First-principles data

CrPt$_5$ (space group P$\bar{6}$2m, #189) by DFT-PBEsol (remark: not the ground state) => ρ$_{calc}$ 19.38 g/cm³, average nearest-neighbor distance ⟨d$_{NN}$⟩ 2.727 angstrom, a-axis lattice constant 4.737 angstrom, unit-cell parameter c 4.529 angstrom, ⟨d⟩ from the Pt site to its 12 NNs 2.749 angstrom
NiAl (nickel monoaluminide) (space group P2$_1$3, #198) by DFT-r2SCAN => ρ$_{calc}$ 5.931 g/cm³, average nearest-neighbor distance ⟨d$_{NN}$⟩ 2.389 angstrom, a-axis lattice constant 4.578 angstrom, ⟨d⟩ from the Ni site to its 7 NNs 2.453 angstrom [measured: NiAl (B2, Pm-3m): density 5.9 g/cm³]
LiAlS$_2$ (lithium aluminum disulfide) (space group R$\bar{3}$m, #166) by DFT-r2SCAN => ρ$_{calc}$ 2.089 g/cm³, average nearest-neighbor distance ⟨d$_{NN}$⟩ 2.296 angstrom, a-axis lattice constant 3.562 angstrom, unit-cell parameter c 21.27 angstrom, ⟨d⟩ from the Li site to its 2 NNs 2.251 angstrom
BeHgMgTe$_3$ (space group Imm2, #44) by DFT-HSE06 => ρ$_{calc}$ 5.669 g/cm³, average nearest-neighbor distance ⟨d$_{NN}$⟩ 2.647 angstrom, a-axis lattice constant 4.331 angstrom, lattice parameter b 4.361 angstrom, unit-cell parameter c 19.13 angstrom, ⟨d⟩ from the Mg site to its 4 NNs 2.771 angstrom
BSF (space group P3m1, #156) by r2SCAN+D3(BJ) => ρ$_{calc}$ 2.539 g/cm³, average nearest-neighbor distance ⟨d$_{NN}$⟩ 1.553 angstrom, a-axis lattice constant 3.066 angstrom, unit-cell parameter c 4.972 angstrom, ⟨d⟩ from the S site to its 3 NNs 1.955 angstrom
RbLiMoO$_4$ (lithium rubidium molybdate) (space group I$\bar{4}$, #82) by DFT-r2SCAN => ρ$_{calc}$ 3.237 g/cm³, average nearest-neighbor distance ⟨d$_{NN}$⟩ 1.958 angstrom, a-axis lattice constant 5.768 angstrom, unit-cell parameter c 7.782 angstrom, ⟨d⟩ from the Mo site to its 4 NNs 1.768 angstrom
NaCdBi (space group F-43m) by DFT-r2SCAN => ρ$_{calc}$ 6.402 g/cm³, average nearest-neighbor distance ⟨d$_{NN}$⟩ 3.073 angstrom, a-axis lattice constant 7.096 angstrom, ⟨d⟩ from the Bi site to its 8 NNs 3.073 angstrom
RbCs$_3$KF$_5$ (space group Cm, #8) by DFT-r2SCAN => ρ$_{calc}$ 4.199 g/cm³, average nearest-neighbor distance ⟨d$_{NN}$⟩ 2.819 angstrom, a-axis lattice constant 13.67 angstrom, lattice parameter b 4.083 angstrom, unit-cell parameter c 10.07 angstrom, cell angle beta (conventional cell) 119.6 °
NaLi$_2$BN$_2$ (space group I4/mmm, #139) by DFT-r2SCAN => ρ$_{calc}$ 2.029 g/cm³, average nearest-neighbor distance ⟨d$_{NN}$⟩ 1.788 angstrom, a-axis lattice constant 3.612 angstrom, unit-cell parameter c 9.497 angstrom, ⟨d⟩ from the Na site to its 22 NNs 2.908 angstrom
Au7Co (space group Fm-3m) by DFT-r2SCAN (remark: not the ground state) => ρ$_{calc}$ 17.54 g/cm³, average nearest-neighbor distance ⟨d$_{NN}$⟩ 2.887 angstrom, a-axis lattice constant 8.166 angstrom, ⟨d⟩ from the Au site to its 12 NNs 2.887 angstrom
K$_2$CdZrO$_4$ (space group I$\bar{4}$, #82) by DFT-r2SCAN => ρ$_{calc}$ 3.862 g/cm³, average nearest-neighbor distance ⟨d$_{NN}$⟩ 2.186 angstrom, a-axis lattice constant 6.012 angstrom, unit-cell parameter c 8.228 angstrom, ⟨d⟩ from the Zr site to its 4 NNs 1.974 angstrom
NbW (space group Cmmm, #65) by DFT-r2SCAN => ρ$_{calc}$ 13.70 g/cm³, average nearest-neighbor distance ⟨d$_{NN}$⟩ 2.790 angstrom, a-axis lattice constant 3.218 angstrom, lattice parameter b 4.559 angstrom, unit-cell parameter c 4.571 angstrom, ⟨d⟩ from the Nb site to its 8 NNs 2.793 angstrom
BeCd$_2$Te$_3$ (space group P3m1, #156) by DFT-r2SCAN => ρ$_{calc}$ 5.513 g/cm³, average nearest-neighbor distance ⟨d$_{NN}$⟩ 2.644 angstrom, a-axis lattice constant 4.414 angstrom, unit-cell parameter c 22.01 angstrom, ⟨d⟩ from the Be site to its 4 NNs 2.588 angstrom
Zr$_2$TiSe$_4$S$_2$ (space group C2/m, #12) by r2SCAN+D3(BJ) => ρ$_{calc}$ 4.790 g/cm³, average nearest-neighbor distance ⟨d$_{NN}$⟩ 2.546 angstrom, a-axis lattice constant 13.50 angstrom, lattice parameter b 3.673 angstrom, unit-cell parameter c 8.907 angstrom, cell angle beta (conventional cell) 106.6 °
BaHfP$_2$ (space group R$\bar{3}$m, #166) by DFT-r2SCAN => ρ$_{calc}$ 6.381 g/cm³, average nearest-neighbor distance ⟨d$_{NN}$⟩ 2.809 angstrom, a-axis lattice constant 3.965 angstrom, unit-cell parameter c 21.66 angstrom, ⟨d⟩ from the P site to its 3 NNs 2.686 angstrom
Cd3HgZn2Se6 (space group Cm) by DFT-HSE06 => ρ$_{calc}$ 5.861 g/cm³, average nearest-neighbor distance ⟨d$_{NN}$⟩ 2.549 angstrom, a-axis lattice constant 18.51 angstrom, lattice parameter b 4.231 angstrom, unit-cell parameter c 8.489 angstrom, cell angle beta (conventional cell) 103.2 °